First-principles data

TaWCr2 (space group P4/mmm), Hf substituting for Ta, 12.5% Hf; PBEsol; density of states within about 0.4 eV of the Fermi energy 0.653 states/eV per atom